Simulation summary

[r2SCAN] Mg3Pt [P63/mmc, No. 194]: interband part of Im ε(ω) at a photon energy of 3 eV = 7.9, interband part of Im ε(ω) at a photon energy of 5 eV = 3.4
[r²SCAN+rVV10] Y4GaGeTe2 [P2/m]: C_abs/V of a small sphere in water (400–700 nm) = 16 μm²/μm³, C_abs/V of a small sphere in water (700–1350 nm) = 9.8 μm²/μm³
[r2SCAN] GdRuB2 [Pnma, No. 62]: formation energy from the elements = -0.6 eV atom⁻¹
[r²SCAN shifted to the HSE06 gap + SOC] hexagonal barium iodide: static refractive index n(0) = 2.06, optical permittivity ε_opt = 4.23, real part of the complex refractive index at 589 nm = 2.13, long-wavelength refractive-index anisotropy = 0.027, birefringence at a wavelength of 589 nm = 0.031, V-number = 21
[HSE06] ScHfTaO6 [P42nm]: computed VBM–CBM gap = 5.1 eV
[r²SCAN+rVV10] C15H14BrNO3 [P-1, No. 2]: formation energy from the elements = -0.1 eV atom⁻¹
[r2SCAN] HgIn4SnS8 [R3m, No. 160]: density of states at the Fermi level = 0.24 per eV per atom
[r²SCAN shifted to the HSE06 gap] vanadium dioxyfluoride [P1, No. 1]: static refractive index n(0) = 2.15, optical permittivity ε_opt = 4.62, real part of the complex refractive index at 589 nm = 2.25, long-wavelength refractive-index anisotropy = 0.499, birefringence at a wavelength of 589 nm = 0.567, V-number = 16